Simulation summary

According to HSE06@PBE, Ge3Si3N8 in C2 (+1.2% uniaxial strain along [001]) has a theoretical band gap of 4.69 eV.
At the r²SCAN level, V2Pb2O6F in P1 shows a net magnetic moment of 0.00 μB per atom.
According to PBEsol, cubic CsGeBr3 in Pm-3m has an elastic constant C44 of 10.65 GPa, a Poisson's ratio (Hill average) of 0.266, a longitudinal speed of sound in a polycrystal of 3.196 km/s, a transverse speed of sound in a polycrystal of 1.805 km/s and an elastic Debye temperature of 187.1 K.
At the PBE level, BSb in I4/mmm (remark: doubtful) shows a density of states within about 0.4 eV of the Fermi level of 0.417 states/eV per atom.
At the MACE-MPA-0 (machine-learned potential) level, PdFe in #166 ((0001) plane strained biaxially by -2%) shows an energy relative to the unstrained cell of 13.06 meV/atom and a mean in-plane stress, positive in tension of -7.832 GPa.
At the GFN1-xTB (tight binding) level, ReMo3S8 in #44 shows a density of states within about 0.4 eV of the Fermi level of 0.240 states/eV per atom.
According to r²SCAN, Co2ZnMgF10 in #5 has a mean distance from the Co site to its 6 nearest neighbours of 1.909 Å.
According to MACE-MPA-0+D3(BJ) (machine-learned potential), Ta2O5 in Cmmm (-0.8% biaxial strain in the (001) plane) has an energy relative to the unstrained cell of 2.972 meV/atom and a mean in-plane stress, positive in tension of -4.324 GPa.
At the PBEsol level, AlSrSiH in #156 shows a volume of 18.5 Å³ per atom.
At the PBE level, Cu2CaO2 in #141 ((001) plane strained biaxially by -2%) shows an energy relative to the unstrained cell of 4.342 meV/atom.
At the PW91 level, ZnPtTaZr in #99 shows a theoretical band gap of 0.00 eV.
At the PBE level, ordered Mo0.5W0.5Sb in #164 (lattice fixed to that of CrWSb2) shows a net magnetic moment of 0.03 μB per atom.
At the rev-vdW-DF2 level, GeSi3C3Sn in #156 (under 3 GPa pressure) shows a lattice constant a of 3.192 Å, a lattice constant c of 25.15 Å, a density of 4.663 g/cm³, a mean distance to the nearest neighbour of 1.991 Å, a shortest distance from Sn to its first shell of neighbours of 2.044 Å and a longest distance from Sn to its first shell of neighbours of 2.251 Å.
At the r²SCAN+rVV10 level, GeSb2Se2Te2 in R-3m (-1.5% biaxial strain in the (0001) plane) shows a density of states within about 0.2 eV of the Fermi level of 0.135 states/eV per atom.
At the PBE level, wurtzite GaP in P63mc (remark: doubtful) shows a mean electronic relative permittivity of 10.33. Measurements on GaP (zincblende, F-43m) find an electronic permittivity of 9.11 (300 K, derived from refractive index data).
According to PBEsol, Cu2Co in #225 has a volume of 13.4 Å³ per atom.